First-principles data

HSE06 ΔSCF on r²SCAN geometries predicts that a metal with a share of the trapped electrons at interstitial H (charge -1; with two electrons trapped on metals) in amorphous InGaZnO_x (In/Ga/Zn molar ratio 1/3/6) (remark: not checked against measurements; a learned potential made the glass; some sites may ionize in a larger cell; some sites include a lasting rearrangement of the glass; most sites are probably less stable than at charge +1) has a 1σ of the Ga 2p CLS (N = 11 sites with Ga as that atom) of 0.22 eV. LAK ΔSCF on r²SCAN geometries predicts that the nearest metal to an H on metal at an O vacancy holding two H (charge +2) in amorphous InGaO_x (In/Ga = 3/1) (remark: not checked against measurements; a learned potential made the glass; some sites include a lasting rearrangement of the glass) has a 1σ of the Ga 2p CLS (N = 5 sites with Ga as that atom) of 0.27 eV. HSE06 ΔSCF on r²SCAN geometries predicts that a metal with a share of the trapped electrons at an O vacancy holding one H (charge -1; with two electrons trapped on metals) in amorphous InGaZnO4 cooled from the melt at 3 K/ps (remark: not checked against measurements; a learned potential made the glass; some sites may ionize in a larger cell; some sites include a lasting rearrangement of the glass; most sites are probably less stable than at charge +1) has a 1σ of the Ga 2p CLS (N = 24 sites with Ga as that atom) of 0.25 eV and a 1σ of the In 3d CLS (N = 23 sites with In as that atom) of 0.23 eV. HSE06 ΔSCF on r²SCAN geometries gives the nearest metal to an H on metal at interstitial H (charge -1) in amorphous GaZnO_x (Ga/Zn = 1/1) (remark: not checked against measurements; a learned potential made the glass; some sites include a lasting rearrangement of the glass; most sites probably have a lower form) a 1σ of the Ga 2p CLS (N = 9 sites with Ga as that atom) of 0.21 eV. HSE06 ΔSCF on r²SCAN geometries gives a metal with a share of the trapped electrons at interstitial H (charge -1; with two electrons trapped on metals) in amorphous Ga-Zn oxide (Ga:Zn = 5:1) (remark: not checked against measurements; a learned potential made the glass; some sites may ionize in a larger cell; some sites aren't minima in HSE06; most sites include a lasting rearrangement of the glass) a 1σ of the Ga 2p CLS (N = 57 sites with Ga as that atom) of 0.31 eV.